First-principles data

gas-phase oxidative addition of HI to Rh(CH₂CHCH₂)(CO)₂ to form RhH(CH₂CHCH₂)I(CO)₂ by CCSD(T)//ωB97X-D3(BJ) (remark: the same calculation in ωB97M-V missed its lab check on activation energies; part of the path wasn't followed, so the barrier may be higher; its basis overbinds saddles with such heavy atoms, so the barrier is probably too low) → activation enthalpy at 298 K (from separated reactants, singlet path) -14.3 kJ/mol